Al4As3P (space group P-43m); AM05 (remark: doubtful: it includes the strain energy of another functional's geometry); energy of mixing from AlP and AlAs in the F-43m structure: 5.196 meV/atom